DFT results

At the r2SCAN+D3(BJ) level, WTiSe₃Te (P3m1) (biaxially strained by -4.5% in the (0001) plane) shows a DOS within ~0.4 eV of E_F of 0.369 states/eV per atom, an E(ε) − E(0) of 46.35 meV atom⁻¹ and an avg. in-plane stress (+ = tension) of -7.508 GPa.

According to optB88-vdW, Au3Ag (Fmmm) has a DOS within ~0.4 eV of E_F of 0.286 states/eV per atom.

According to SCAN, Ag₂ZnGeTe₄ (I4̄2m) has a DOS within ~0.4 eV of E_F of 0.170 states/eV per atom.

At the DFT (PBEsol) level, ordered Zr₂Si₀.₇₅Ge₀.₂₅ (P422) shows a DOS within ~0.4 eV of E_F of 0.581 states/eV per atom, a G_Hill of 91.08 GPa, a Young's modulus (Voigt–Reuss–Hill average) of 222.4 GPa, a maximum zone-centre vibrational frequency of the computational cell of 335.0 1/cm, an E_mix (ref. Zr₂Si and Zr₂Ge, both I4/mcm) of 1.051 meV atom⁻¹ and a polycrystalline Poisson's ratio ν (Hill average) of 0.221.

At the rev-vdW-DF2 level, Ca₃W₂N₆ (I4/mmm) shows a DOS within ~0.4 eV of E_F of 0.099 states/eV per atom.

According to r2SCAN meta-GGA, HfZr₄TiSn₂ (C2/m) has a DOS within ~0.4 eV of E_F of 1.134 states/eV per atom, a maximum zone-centre vibrational frequency of the computational cell of 205.8 1/cm and an E_mix (ref. Zr₅TiSn₂ and Hf₅TiSn₂, both I4/mmm) of 2.167 meV atom⁻¹.

According to HSE06 hybrid DFT, CoSn (Cmcm) has a DOS within ~0.4 eV of E_F of 0.413 states/eV per atom and a maximum zone-centre vibrational frequency of the computational cell of 259.1 1/cm.

According to r2SCAN+D3(BJ)-ATM+SOC, MgScCu₃Ag (R3m) has a DOS within ~0.4 eV of E_F of 0.488 states/eV per atom and an E_mix (ref. MgScCu₄ and MgScAg₄, both F4̄3m) of 35.93 meV atom⁻¹.

At the HISS level, La6BiO12 (R-3) shows a DOS within ~0.4 eV of E_F of 0.646 states/eV per atom.

According to optB88-vdW, Mg2CaBN3 (P63/mmc) (-1.5% biaxial strain in the (0001) plane, other dimensions held) has a DOS within ~0.4 eV of E_F of 0.202 states/eV per atom, an E(ε) − E(0) of 3.984 meV atom⁻¹ and an avg. in-plane stress (+ = tension) of -2.999 GPa.

At the vdW-DF level, HfTaPt10 (C2/m) (-3% biaxial strain in the (001) plane) shows a DOS within ~0.4 eV of E_F of 0.710 states/eV per atom.

At the r2SCAN+rVV10 level, ordered Zr₂Sn₀.₇₅Ge₀.₂₅ (P422) shows a DOS within ~0.4 eV of E_F of 0.512 states/eV per atom.